[r2SCAN] tetragonal Sr2Cu3O4Br2 (I4/mmm), (103) surface, top layer a half layer of Cu, then O2Br: moment within spheres of topmost atoms (Cu) = 0.06 μB
[r²SCAN+U] tetragonal CrNbF6 (I4/mmm), (110) surface, top layer a half layer of F, then CrNbF4: moment within spheres of topmost atoms (Nb) = 0.43 μB, moment within spheres of topmost atoms (Cr) = 3.09 μB
[r2SCAN] rhombohedral Y6ZrO12 (R-3), (10-11) surface, top layer O, then O and Y: moment within spheres of topmost atoms (O) = 0.82 μB
[r2SCAN] orthorhombic YMnSe3 (Pnma), (101) surface, top layer Se, then Y: moment within spheres of topmost atoms (Mn) = 4.31 μB
[r²SCAN+U] rhombohedral LaFeO3 (R-3c), (11-20) surface, ending in 2 O over O: moment within spheres of topmost atoms (Fe) = 3.78 μB
[r²SCAN+U] Ca2VO4 (Pbam), (111) surface, ending in 2 O over CaO: moment within spheres of topmost atoms (V) = 0.72 μB
[r²SCAN+U] Mg4VO5 (I4/m), (110) surface, ending in MgO over MgO and VO: moment within spheres of topmost atoms (V) = 2.18 μB
[r²SCAN+U+rVV10] tetragonal Rb3Mn2Cl7 (I4/mmm), (112) surface, top layer a half layer of Cl, then Cl, Rb, a half layer of Cl and Mn: moment within spheres of topmost atoms (Mn) = 4.36 μB
[r2SCAN] monoclinic CrRh2Te4 (C2/m), (001) surface, top layer Te, then Rh: moment within spheres of topmost atoms (Cr) = 3.53 μB
[r2SCAN] tetragonal Ti4CrSi3 (I4/mcm), (100) surface, top layer Ti, then Si: moment within spheres of topmost atoms (Cr) = 2.33 μB
[r2SCAN] chalcocyanite (copper sulfate), (011) surface, top layer a half layer of CuO2, then O: moment within spheres of topmost atoms (Cu) = 0.65 μB
[r2SCAN] tetragonal Fe6GeSi (P4/mmm), (001) surface, top layer a half layer of FeGe, then 2 Fe: moment within spheres of topmost atoms (Fe) = 2.99 μB